DFT results

[r2SCAN] AlAs (space group No. 216), (110) antiphase boundary, laterally shifted from the ideal geometry, p = 10×10²⁰ cm⁻³: expansion normal to the fault = 0.046 Å
[r2SCAN] InAs (space group No. 216), (112) antiphase boundary, laterally translated relative to the ideal structure, mean value for the two inequivalent boundaries: expansion normal to the fault = 0.073 Å
[r2SCAN] BeO (space group P63mc), I2 stacking fault on (0001), under 2% compressive biaxial strain in the plane: expansion normal to the fault = 0.006 Å, step in an electron's potential energy across the fault (going towards the cation face) = -0.209 eV
[r2SCAN] BN (space group P63mc), inversion domain boundary of Holt's type on (10-10): expansion normal to the fault = 0.072 Å
[r2SCAN] Si (space group P63/mmc), extrinsic stacking fault on (0001): expansion normal to the fault = -0.074 Å
[r2SCAN] TiSi2 (space group No. 70), (001)-plane stacking fault, fault vector 1/4[110], cell axes ordered b < a < c (remark: rough): expansion normal to the fault = 0.08 Å
[r2SCAN] Zr (space group P63/mmc), I1 stacking fault on (0001) (remark: rough): expansion normal to the fault = 0.03 Å
[r2SCAN] Mg (space group No. 194), (0001) lamella of four cubic-stacked layers, for the two interfaces together (remark: rough): expansion normal to the fault = 0.06 Å
[r2SCAN] SiC (space group P63mc), I1 stacking fault on (0001): expansion normal to the fault = -0.009 Å, step in an electron's potential energy across the fault (going towards the cation face) = -0.127 eV
[r2SCAN] Ge (space group No. 227), coherent twin interface on the (111) plane, 2% biaxial tensile strain in the plane: expansion normal to the fault = 0.017 Å
[r2SCAN] AlN (space group F-43m), shifted antiphase boundary on (110), after sliding sideways from the ideal structure: expansion normal to the fault = 0.218 Å
[r2SCAN] ZnO (space group P63mc), inversion domain boundary of the type IDB* on (10-10), under 3% tensile strain along the plane's normal, counting the work against that constant stress: expansion normal to the fault = 0.06 Å
[r2SCAN] CdTe (space group No. 216), (111) intrinsic stacking fault, short supercell: expansion normal to the fault = 0.015 Å
[r2SCAN] MoSi2 (space group No. 139), (110)-plane stacking fault, fault vector 1/4[1-11], 2% in-plane biaxial tensile strain (remark: rough): expansion normal to the fault = -0.11 Å
[r2SCAN] BAs (space group No. 216), coherent twin interface on the (111) plane, rotational twin, 3% compressive strain normal to the plane, including the work against the corresponding constant stress: expansion normal to the fault = 0.028 Å, step in an electron's potential energy across the fault (going towards the cation face) = -0.039 eV
[r2SCAN] GaAs (space group No. 216), (111) intrinsic stacking fault, short supercell: expansion normal to the fault = 0.034 Å
[r2SCAN] midpoint of the 1/6[11-2](111) slip path in a random fcc Al0.667Zn0.333 alloy, no segregation (remark: rough): expansion normal to the fault = 0.09 Å
[r2SCAN] (111) intrinsic SF in a zincblende Cd0.25Zn0.75Te mixed crystal with randomly distributed alloy atoms, no segregation: expansion normal to the fault = 0.027 Å
[r2SCAN] CdS (space group F-43m), inclusion of four hexagonally stacked layers on (111), both faces together: expansion normal to the fault = -0.017 Å, step in an electron's potential energy across the fault (going towards the cation face) = 0.149 eV
[r2SCAN] GaSb (space group No. 216), (110) antiphase boundary, 2% biaxial tensile strain in the plane: expansion normal to the fault = 0.019 Å
[r2SCAN] RhAl (space group No. 221), (110) antiphase boundary, 1/2[1-11] shift plus lateral slip off the ideal position, compressed 3% perpendicular to the plane, including work done against that constant load (remark: rough): expansion normal to the fault = 0.19 Å
[r2SCAN] InN (space group P63mc), I1 stacking fault on (0001), with 2×10²⁰ free electrons per cm³: expansion normal to the fault = 0.02 Å
[r2SCAN] InP (space group No. 216), (110) antiphase boundary, laterally shifted from the ideal geometry, p = 10×10²⁰ cm⁻³: expansion normal to the fault = -0.02 Å
[r2SCAN] Mo (space group No. 229), coherent twin interface on the (112) plane, 3% tensile strain normal to the plane, including the work done against the constant normal stress (remark: rough): expansion normal to the fault = 0.09 Å
[r2SCAN] GaN (space group No. 186), (0001) lamella of four cubic-stacked layers, for the two interfaces together: expansion normal to the fault = 0.018 Å, step in an electron's potential energy across the fault (going towards the cation face) = -0.382 eV
[r2SCAN] (111) intrinsic SF in a zincblende CdTe0.5Se0.5 mixed crystal with randomly distributed alloy atoms, no segregation: expansion normal to the fault = 0.009 Å
[r2SCAN] I₂ fault on (0001) in hcp Ru0.833Ta0.167 solid solution with random site occupancy, no segregation (remark: rough): expansion normal to the fault = 0.05 Å
[r2SCAN] midpoint of the 1/6[11-2](111) slip path in a random fcc Ag0.5Pd0.5 alloy, no segregation (remark: rough): expansion normal to the fault = 0.07 Å
[r2SCAN] ZnTe (space group F-43m), coherent twin boundary on (111), a rotation twin, under 2% compressive biaxial strain in the plane: expansion normal to the fault = 0.012 Å, step in an electron's potential energy across the fault (going towards the cation face) = -0.013 eV
[r2SCAN] Ti (space group No. 194), (0001) extrinsic stacking fault (remark: rough): expansion normal to the fault = 0.12 Å
[r2SCAN] GaP (space group No. 216), (110) antiphase boundary, laterally shifted from the ideal geometry, n = 2×10²⁰ cm⁻³: expansion normal to the fault = 0.02 Å
[r2SCAN] Au (space group No. 225), hexagonal stacking inclusion, four layers thick, on (111), for the two interfaces together (remark: rough): expansion normal to the fault = 0.08 Å